DFT results

[ωB97M-V/SMD//B3LYP-D4 with no outer waters] aqueous-phase [Ga(NH₂OH)₃(H₂O)₃]3+, octahedral, singlet, ligand bound by 3 O on N, protonated at amine N ×3; ligand, in any protonation state: hydroxylamine: E(HOMO) = -11.457 eV, lowest virtual orbital energy εL (possibly a diffuse state) = 0.280 eV, solvation free energy (continuum model) = -1767.0 kJ mol⁻¹, dipole moment (origin at the center of mass) = 5.19 D
[RPBE on r²SCAN geometries] Ti₃SiC₂ (P6₃/mmc), vacancy-mediated migration of In, Si-site substitutional–vacancy pair, vacancy also on the Si site (remark: the same calculation in r2SCAN missed its lab check; diffusion in real samples may be far faster): activation energy of diffusion with equilibrium vacancies, referenced to bulk Si = 2.86 eV
[transition-state theory with Eckart tunneling on ωB97M-V//ωB97X-D3(BJ)] gas-phase ligand exchange TiHCpCl2 + SiH4 → TiH2CpCl + SiH3Cl (remark: not checked against measurements): log10 of the per-collision reaction probability at 100 °C in the high-pressure limit = -17.6, log10 of the per-collision reaction probability at 200 °C in the high-pressure limit = -14.9, log10 of the per-collision reaction probability at 300 °C in the high-pressure limit = -13.1, log10 of the per-collision reaction probability at 400 °C in the high-pressure limit = -11.8
[r²SCAN with a full core hole] a-InGaZnO (In:Ga:Zn = 1:1:2), mean spectrum of 8 random O atoms, defect-free, melt-quenched sample 5, broadened by 1 eV, energy scale aligned to the experimental peak of ZnO (remark: such values missed their lab check; a learned potential made the glass): O K-edge onset energy (σ = 0.25 Mb) = 532.28 eV, center of gravity of the O K-edge absorption from 528 to 548 eV = 538.50 eV, energy of the absorption maximum in the single-peaked O K-edge spectrum = 534.8 eV
[DFT-r2SCAN] amorphous In-Ga-Zn oxide (In:Ga:Zn = 1:2:1), Ga atom (neighbours O at 1.83, 1.84 and 1.84 Å; H at 1.60 Å; nearest metal Zn at 2.93 Å; 1.6 Å from the defect) at an O vacancy holding two H (charge 0; as two H on metals; the missing O was bonded to 2 Ga and 1 Zn; nearest metals Zn at 1.7 Å, Ga at 1.9 Å, Ga at 2.1 Å, Ga at 3.1 Å and Zn at 3.3 Å) (remark: not checked against measurements; a learned potential made the glass; with the core hole its sign may differ): Ga 1s XPS binding energy shift (initial-state approximation) referenced to the mean of all Ga sites in the defect-free film = 0.43 eV, initial-state Ga 1s core-level binding energy shift relative to the same atom in the defect-free structure = 0.53 eV
[DFT-r2SCAN] interstitial H in amorphous In-Si oxide (In:Si = 5:1), charge +1, as a hydroxyl whose O is bonded to In at 2.16 Å, In at 2.17 Å, In at 2.45 Å, with the next O 1.78 Å from H (remark: a learned potential made the glass; this method's wavenumbers just missed their lab check): harmonic wavenumber of the O–H stretching mode = 3292 cm⁻¹, O-H bond length = 0.988 Å, net atomic charge of H from Bader analysis = 0.61 e
[HSE06 ΔSCF on r²SCAN geometries] monoclinic HfO₂, Cuᵢ-Y_Hf associate, charge 0, atom: O with 1 Cu at 1.96 Å, 2 Hf at 2.11 to 2.12 Å and 1 Y at 2.32 Å, 2.0 Å from the defect (remark: such values missed their lab check): O 1s BE shift referenced to the same crystallographic site in the pristine host = 0.10 eV, ΔEB(O 1s) relative to the perfect-crystal O site average = -0.16 eV
[HSE06 on r²SCAN+rVV10 geometries] tetragonal polymorph of HfO₂ (P42/nmc) with cerium replacing 12.5% of the host cations, epitaxially strained to the (111) plane of the polar phase at -2% biaxial strain, in its own lowest-energy orientation, single Hf₂₈Ce₄O₆₄ SQS (remark: the same calculation in r2SCAN+rVV10 missed its lab check; the tetragonal cell is distorted, and is tetragonal only on average): total energy difference with respect to the Pca2_1 ferroelectric film = 10.3 meV per formula unit
[DFT-r2SCAN] amorphous Ga-Zn oxide (Ga:Zn = 2:1), O atom (bonded to 1 Ga and 3 Zn; to 2 Ga and 3 Zn without the defect; 2.33 Å from the defect) at an O vacancy holding one H (charge +1; as H on metal; the missing O was bonded to 2 Ga and 2 Zn; nearest metals Zn at 1.9 Å, Ga at 1.9 Å, Zn at 2.4 Å, Ga at 2.4 Å and Zn at 3.4 Å) (remark: such values missed their lab check; a learned potential made the glass): ¹⁷O C_Q = -3.23 MHz, asymmetry ηQ of the quadrupole coupling tensor = 0.56
[LAK on r²SCAN geometries] amorphous In-Ga oxide (In:Ga = 3:1), In atom (bonded to 5 O; 3.08 Å from the defect) at interstitial H (charge -1; as a hydroxyl; nearest metals Ga at 2.3 Å, In at 2.7 Å, In at 2.8 Å, In at 2.9 Å and In at 3.1 Å) (remark: such values missed their lab check, which had only other elements; a learned potential made the glass; metals trap two of the electrons, and in HSE06 such forms are almost never as stable as charge +1; includes a lasting rearrangement of the glass): ¹¹⁵In quadrupole coupling C_Q (eQV_zz/h) = -312 MHz
[rev-vdW-DF2 with HSE06 band edges] ordered Mg₀.₅Zn₀.₅O (Pmc2₁), point defect Na_Zn, atomically ordered alloy, each species in equilibrium with its pure elemental phase (remark: not checked against measurements): midgap formation energy = 1.61 eV, most stable charge state with the Fermi level at midgap = -1 e
[DFT-PBEsol] clean Si₀.₂₅Ge₀.₇₅(001) with the 2×1 reconstruction, band of the rock of AsH2 bonded to Si (one mode per cell) at the reacting site after the step AsH3(g) → AsH2* + H* (at the two atoms of one dimer (bare Si and bare Si)), cell area 2.5 nm² (remark: not checked against measurements; the product may have lower forms): absolute IR intensity A per cell (E-field perpendicular to the surface) = 1.7 km/mol
[optB88-vdW//rev-vdW-DF2] CH₃CH(CH₃)OH adsorbed on a (110) molybdenum surface already carrying 2.3 ethylcyclopentadienyl ligands per square nanometer, surface cell area 1.75 nm² (remark: the same calculation in rev-vdW-DF2 missed its lab check on clean surfaces; the clean surface's cell may differ in width): E_ads − E_ads(clean surface), positive if weaker = 0.32 eV
[harmonic transition-state theory on rev-vdW-DF2] the reaction CH3CH2CH2* → CH3CHCH2* + H* on Pt(111) (remark: this method missed its lab check on barriers): log10 of the rate constant of the forward reaction in s⁻¹ at 200 °C = 7.7, log10 of the rate constant of the forward reaction in s⁻¹ at 300 °C = 8.6, log10 of the rate constant of the forward reaction in s⁻¹ at 400 °C = 9.3, log10 of the reverse reaction rate per site in s⁻¹ at unit coverages and 300 °C = 4.9
[ωB97M-V//ωB97X-D3(BJ)] the gas-phase silylation Ta((CH3)3CN)(N(CH3)2)3 + SiHCl3 → Ta((CH3)3CN)(N(CH3)2)2(SiCl3) + HN(CH3)2: κ_Eckart (highest TS, 100 °C) = 2.6, κ_Eckart (highest TS, 200 °C) = 1.8, κ_Eckart (highest TS, 300 °C) = 1.5, κ_Eckart (highest TS, 400 °C) = 1.4
[r²SCAN-D4/SMD//B3LYP-D4] the aqueous cleavage of the Si-N bond of Si(OH)2F-NHSiH3 (a cluster model of silicon nitride) by water (helped by NH3), 3 further explicit waters, etchant at 1 mol/L, associative path (remark: this method missed its lab check; the change with temperature is unreliable; ωB97M-V's Si-N barriers are far below those from measured etch rates): base-10 logarithm of the per-bond Eyring rate in s⁻¹ at 80 °C and an etchant concentration of 1 mol L⁻¹ = 6.5
[r²SCAN on HSE06 geometries] monoclinic Ga₂O₃, point defect Mo_Ga, charge 0, spin 3/2, on the Ga site with 6 O at a mean 2.00 Å, about Cs symmetry, nucleus: Mo with 6 O at 2.06 to 2.13 Å, part of the defect and with the most spin (remark: not checked against measurements): CQ(⁹⁵Mo) = -2.51 MHz
[ωB97X-D3(BJ)] post-reactive complex for WO(CH₃)₃F + Al(CH₃)₃ → WO(CH₃)₄ + Al(CH₃)₂F (ligand exchange, gas phase), singlet state: distance between the Al and F atoms that become bonded in the reaction = 1.80 Å, Mayer bond order (MBO) of the Al–F bond created during the reaction = 0.65
[r²SCAN+rVV10] monoclinic-phase WO₃(001) with no adsorbates, reaction WF6 → WF5* + F* (dissociative adsorption), 1.08 nm² surface cell (remark: this method missed its lab check on barriers): activation barrier relative to the adsorbed state = 0.42 eV, saddle-point energy relative to the separated reactants = -0.26 eV, reverse activation barrier Ea(rev) = 0.32 eV, overall energy barrier (largest rise from any state to a later one) = 0.42 eV
[DFT-r2SCAN] a-Ga-Zn-O (cation ratio Ga:Zn = 1:1), O atom (bonded to 2 Ga and 2 Zn; 2.77 Å from the defect) at an O vacancy with one H 4.0 Å away (charge -1; as H on metal; the missing O was bonded to 2 Ga and 2 Zn; the metals nearest to the vacant site are Ga at 1.3 Å, Zn at 1.8 Å, Zn at 2.1 Å, Zn at 3.2 Å and Zn at 3.4 Å) (remark: such values missed their lab check; a learned potential made the glass; metals trap two of the electrons): ¹⁷O C_Q = -3.13 MHz, asymmetry ηQ of the quadrupole coupling tensor = 0.56
[HSE06 on r²SCAN+rVV10 geometries] substrate-free film with 3 layers of cations cut parallel to (001) from a theta-phase Al₂O₃ crystal (C2/m), indices defined for lattice constants 11.8, 2.9, 5.6 Å, nothing adsorbed (remark: not checked against measurements; it may have no barrier to the lower form; only metastable): E_surf (mean of both faces) = 1.91 J/m², energy above bulk α (corundum, R3̄c) = 725.4 meV per cation, magnitude of the vacuum-level step across the film = 0.66 eV
[RPBE + harmonic transition-state theory on rescaled rev-vdW-DF2 geometries and vibrations] F migration toward the Si/Ti-terminated (0001) face of Ti₅Si₃ from just beneath it, initial state: most stable site 2.15–4.3 Å deep, final state: most stable subsurface site down to 2.15 Å, moving atom: the most weakly adsorbed of 2 F per cell (4.2 nm⁻²), others remain adsorbed (remark: not checked against measurements): log₁₀ rate constant (s⁻¹) at 200 °C = -9.0, log₁₀ rate constant (s⁻¹) at 300 °C = -5.3, log₁₀ rate constant (s⁻¹) at 400 °C = -2.6
[B3LYP-D4/C-PCM] aqueous etch step in which OH⁻ breaks the Si-O bond of the Si(C₂H₅)(CH₃)₂-OSiH₃ cluster (a model for a silylated oxide or low-k layer), plus 3 explicit H2O, etchant conc. 1 M, proceeding associatively (remark: this method missed its lab check): Gibbs energy change at 25 °C on going from the structure at the foot of the ωB97M-V barrier to the one at its top = 83.7 kJ mol⁻¹
[r²SCAN+rVV10] O-covered Ag(111) at a coverage of 20.8 O atoms/nm², starting from the clean surface, reaction 1/2 O2(g) → O(surface), 0.86 nm² surface cell (remark: this method missed its lab check; a rebuilt layer, which a real surface needn't reach; the slab may be too thin): avg. reaction energy, zero to current coverage = -0.49 eV, mean ΔE_rxn from 13.9 nm⁻² up to this coverage = -0.37 eV
[r²SCAN on HSE06 geometries] beta-Si₃N₄ (P6₃/m), point defect Irᵢ, charge +1, spin 1, about S6 symmetry, nucleus: N with 3 Si at 1.73 to 1.74 Å, 3.29 Å from the atom with the most spin, mean of 6 alike (remark: in a test radical the isotropic part was over 25% off the all-electron value): ¹⁴N Fermi contact hyperfine constant = -0.44 MHz, ¹⁴N dipolar HFCC A_dip (A∥ = A_iso + 2A_dip) = 0.09 MHz
[DFT-r2SCAN] a-In-Ga-O (cation ratio In:Ga = 2:1), In atom (bonded to 5 O; 2.32 Å from the defect) at an O vacancy (charge +2; the missing O was bonded to 4 In; nearest metals In at 2.3 Å, In at 2.3 Å, In at 2.5 Å, In at 2.7 Å and Ga at 3.8 Å) (remark: such values missed their lab check, which had only other elements; a learned potential made the glass): ¹¹⁵In quadrupole coupling C_Q (eQV_zz/h) = -219 MHz, asymmetry ηQ of the quadrupole coupling tensor = 0.33
[rev-vdW-DF2 with HSE06 band edges] PbZrO₃ (Pbam), point defect Cr_Zr, using elemental reference phases for the atomic chemical potentials (remark: not checked against measurements): midgap formation energy = 4.84 eV, most stable charge state with the Fermi level at midgap = -1 e
[DD-PBE0 on HSE06 geometries] HfSiO₄ (I4₁/amd), Ti_Hf-P_Si associate, charge -1, spin 1, about Cs symmetry, nucleus: Hf with 8 O at 2.12 to 2.31 Å, 3.6 Å from the atom with the most spin (remark: hardly checked against measurements for such a metal; the isotropic part lacks core polarization): isotropic hyperfine coupling constant of ¹⁷⁷Hf = 2.20 MHz, dipolar ¹⁷⁷Hf hyperfine coupling constant T (A∥ = a_iso + 2T) = 0.12 MHz
[DFT-r2SCAN] CoSi₂ (Fm3̄m), fluorite-type structure, at 2 GPa hydrostatic tension, shear on (001) along [110] with other stresses relaxed, stress and strain relative to the dilated state (remark: past the first instability in r2SCAN): true shear stress at a shear strain of 14% = 10.5 GPa
[RPBE] W5Si3 (I4/mcm), W5Si3-type structure, in shear on (010) along [001], other stresses relaxed: true shear stress at a shear strain of 21% = 15.9 GPa, true shear stress at a shear strain of 22.8% = 15.9 GPa, true shear stress at a shear strain of 24.5% = 15.9 GPa, true shear stress at a shear strain of 28% = 15.6 GPa, true shear stress at a shear strain of 31.5% = 15.4 GPa
[RPBE//r²SCAN+rVV10] clean GaAs(110) with its in-plane lattice constants changed by −1.5%, reaction PH3(g) → PH2* + H* (dissociative adsorption; PH2 goes to the Ga atom and H to the As atom) at two bonded surface atoms (bare Ga and bare As), 1.31 nm² surface cell (remark: r2SCAN+rVV10 missed its lab check on barriers): activation barrier relative to the adsorbed state = 1.39 eV, saddle-point energy relative to the separated reactants = 1.21 eV, reverse activation barrier Ea(rev) = 1.12 eV
[PBEsol on HSE06 geometries] zinc-blende InP (F4̄3m), Hᵢ-O_P associate, charge +1, spin 1/2, about C3v symmetry, nucleus: In with 1 H at 2.42 Å and 3 P at 2.54 Å, 2.42 Å from the atom with the most spin (remark: this charge is never the stable one; the isotropic part lacks core polarization): A_iso(¹¹⁵In) = 871 MHz, b(¹¹⁵In) (A∥ = a + 2b) = 107 MHz